Simulation summary

crystal & symmetry & case & functional & remark & result \\
\hline
magnesium pyrovanadate & C2/m, No. 12 & -1.5% isotropic strain within the (100) plane & r2SCAN & - & longest Mg–X distance (X = first-shell neighbor) 2.194 Å; perpendicular strain ε_⊥ along the (100) normal 1.815 % \\
Ru₂SrS₄O₂ & C2, No. 5 & (001) in-plane biaxial strain of +2%, no out-of-plane cell relaxation & PBEsol & - & frequency of the lowest Γ-point optical mode (negative values denote imaginary frequencies) 54.40 cm⁻¹ \\
Cd4S2SeTe & P3m1 & - & Stillinger-Weber (force field) & - & V/N 28 Å³/atom \\
Ba2H2O2ClBr & P3m1 & - & HSE06 & without LO-TO splitting & highest-frequency Γ mode without LO–TO splitting 3819 cm⁻¹ \\
Mg2Ge2As3P & C2 & - & PBEsol & - & electron band mass 0.09 m0 \\
BiPtBaO₆ & P312, No. 149 & -0.5% [112̄0] uniaxial strain & HSE06 & doubtful: the cell isn't fully relaxed & theoretical energy gap 0.0 eV \\
TiZr₂Zn₃N₆ & P31m, No. 157 & - & PBEsol & - & average high-frequency dielectric constant 9.703; isotropically averaged refractive index n(λ → ∞) 3.115; birefringence Δn (n_e − n_o) -0.377 \\
NiRu₃ & P6̄m2, No. 187 & - & r2SCAN+rVV10 & - & V/N 13 Å³/atom \\
sodium cyanamide & C2/m, No. 12 & - & r2SCAN0 & - & theoretical E_g^dir 5.797 eV \\
TlPd₇ & I4/mmm, No. 139 & - & PET-OMAD-S (machine-learned potential) & - & heat of formation -0.1 eV per atom \\
Ge3C & P63mc & - & HSE06 & - & heat of formation 0.6 eV per atom \\
Mg3Hf2ZrPd6 & Immm & - & vdW-DF2 & - & V/N 19 Å³/atom \\
zinc(II) selenide & P6₄22, No. 181 & - & HSEsol & - & maximum zone-centre phonon frequency ω_max of the modelled cell 240.5 cm⁻¹ \\
Nb₂Zr₂CB₃ & Cmmm, No. 65 & - & MACE-MPA-0 (machine-learned potential) & - & V/N 13 Å³/atom \\
GaHf₂N & R3m, No. 160 & at 7.5 GPa & PBEsol & - & product of resistivity and electron mean free path in the ab plane 13.56 10⁻¹⁶ Ω m²; ρλ along the c-axis 21.69 10⁻¹⁶ Ω m² \\
CuAuBa₂P₂ & P6̄m2, No. 187 & - & PBEsol & - & frequency of the lowest Γ-point optical mode (negative values denote imaginary frequencies) 67.68 cm⁻¹; basal-plane resistivity due to electron-phonon scattering at 300 K 41.13 μΩ-cm; phonon contribution to the c-axis resistivity at 300 K 112.9 μΩ-cm; dimensionless electron–phonon coupling λ_el-ph 0.220; electron mean free path (EMFP) at 300 K 10.70 nm \\